Calculated properties

DFT-r2SCAN gives Zn₃CrHf₄ [P4/mmm] a nearest neighbours (Hf–Cr) of 2.81 Å and a nearest neighbours (Hf–Zn) of 2.84 Å.
r2SCAN+rVV10 gives Ba4HfAs4 [P42/nmc] a band centre from the valence band top (filled shells, As 4p) of -1.30 eV.